Calculated properties

ordered Sc0.6Ga0.2Al0.2N (I4mm) was studied in HSE06, where its calculated band gap equals 1.41 eV.